zirconium sulfide (ZrS$_{2}$) [#186], -0.5% biaxial strain parallel to (0001) by HSE06+D3 → volume 23 Å³ per atom